According to r²SCAN+rVV10, MnGeTe₃ in No. 148 has a density of 5.97 g/cm³, an energy above competing phases of 7 meV/atom, a cohesive energy of 3.27 eV/atom and a states at Fermi level of 0.36 per eV per atom. At the HSE06 level, AgBe₂AlTe₄ in No. 82 shows a calculated band gap of 2.33 eV. According to r2SCAN, MnNi₄Zn₃ (011̄8) in No. 166 has an adsorption energy of H by r2SCAN of -0.80 eV, an adsorption energy of CO by r2SCAN of -1.97 eV and an adsorption energy of H less that of CO by r2SCAN of 1.17 eV. According to r2SCAN, the (100) surface of CaO2 in Pa-3 has an ionization potential of 4.25 eV. In the lab, Pb2P2Se6 (P21/c) shows a band gap of 1.88 eV (monoclinic, indirect). At the HSE06 level, Pb2P2Se6 in P21/c shows a calculated band gap of 2.32 eV. At the r2SCAN level, Zr₂Ni₇ in No. 12 shows a bulk modulus of 197 GPa. At the HSE06, on the structure from r²SCAN, of the electrons alone, at long wavelengths level, Ca₂₄Ru₅VO₃₆ in No. 147 shows a refractive index of 2.046 and a birefringence of 0.053. At the r2SCAN level, rock-salt hafnium carbide (100) in No. 225 (remark: on (100), O next to Hf, H to C) shows an energy of H2O's fragments side by side in r2SCAN of -1.12 eV.